a-InGaO (In:Ga = 3:1), O atom (of a hydroxyl; neighbours In at 2.25 Å (which has 6 O), In at 2.25 Å (6 O), In at 2.63 Å (6 O); H at 0.972 Å; 0.97 Å from the defect) at interstitial H (charge +1; as a hydroxyl; nearest metals Ga at 2.5 Å, In at 2.5 Å, In at 2.6 Å, In at 2.6 Å and In at 3.1 Å) by r2SCAN with half a core hole (remark: such values missed their lab check; a learned potential made the glass) => shift of the onset of the O K-edge absorption (relative to the same atom without the defect) 2.36 eV, shift of the centroid of the O K-edge absorption (relative to the same atom without the defect) 1.58 eV
a-GaZnO (Ga:Zn = 2:1), O atom (neighbours Ga at 1.84 Å (which has 3 O), Zn at 1.86 Å (3 O), Zn at 1.93 Å (4 O); 2.34 Å from the defect) at an O vacancy (charge 0; the missing O was bonded to 2 Ga and 1 Zn; nearest metals Ga at 1.5 Å, Ga at 1.6 Å, Zn at 2.4 Å, Zn at 3.1 Å and Ga at 3.2 Å) by r2SCAN with a full core hole (remark: such values missed their lab check; a learned potential made the glass) => shift of the onset of the O K-edge absorption (relative to the same atom without the defect) -0.12 eV, shift of the centroid of the O K-edge absorption (relative to the same atom without the defect) -0.01 eV
non-crystalline In–Ga–Zn oxide with [In]:[Ga]:[Zn] = 5:1:3, O atom (neighbours In at 2.05 Å (which has 5 O), Zn at 2.05 Å (4 O), Zn at 2.06 Å (4 O), In at 2.16 Å (5 O); 2.5 Å from the defect) at an O vacancy (charge +2; the missing O was bonded to 2 In and 2 Zn; nearest metals In at 2.3 Å, In at 2.5 Å, Zn at 2.5 Å, Zn at 2.7 Å and Zn at 2.8 Å) by r2SCAN with half a core hole (remark: such values missed their lab check; a learned potential made the glass; includes a lasting rearrangement of the glass) => shift of the onset of the O K-edge absorption (relative to the same atom without the defect) 0.43 eV, shift of the centroid of the O K-edge absorption (relative to the same atom without the defect) -0.24 eV
a-InGaO (In:Ga = 1:1), O atom (of a hydroxyl; neighbours Ga at 1.89 Å (which has 4 O), In at 2.16 Å (5 O), In at 2.61 Å (6 O); H at 1.040 Å; 1.04 Å from the defect) at interstitial H (charge +1; as a hydroxyl; nearest metals Ga at 2.4 Å, Ga at 2.7 Å, In at 2.8 Å, In at 2.8 Å and In at 2.8 Å) by r2SCAN with a full core hole (remark: such values missed their lab check; a learned potential made the glass) => shift of the onset of the O K-edge absorption (relative to the same atom without the defect) 1.65 eV, shift of the centroid of the O K-edge absorption (relative to the same atom without the defect) 1.22 eV